With harmonic transition-state theory on RPBE//rev-vdW-DF2, we obtain for the loss of one H atom from adsorbed CH₃CH₂CH₃ to the Mo(111) surface, leaving CH₃CH₂CH₂* and H* a log10 k_b (s⁻¹ per site, unit coverages) at 300 °C of 5.8 and a log10 of the reaction probability per gas-surface collision at 300 °C of -10.4.
With harmonic transition-state theory on RPBE//rev-vdW-DF2, we obtain for loss of one F atom from adsorbed SiFI₃ to the surface, forming SiI₃* and F*, on Si-terminated MoSi₂(112) in the tetragonal phase (remark: the path may rise further; a lower path, on which other bonds change too, may exist; the barrier may be far too high, as the path may not begin at the reactant's lowest pose; only an estimate, as no saddle converged) a log10 k_b (s⁻¹ per site, unit coverages) at 300 °C of -8.0 and a log10 of the reaction probability per gas-surface collision at 300 °C of -15.7.
With harmonic transition-state theory on r2SCAN+rVV10//rev-vdW-DF2, we obtain for the reaction NH3* + O* → NH2* + OH* on Ru(0001) precovered with 7.9 O per nm² (1.02 nm² cell) (remark: the same calculation in rev-vdW-DF2 missed its lab check on clean surfaces' barriers; no saddle was found on the path) a log10 k_b (s⁻¹ per site, unit coverages) at 300 °C of 10.0.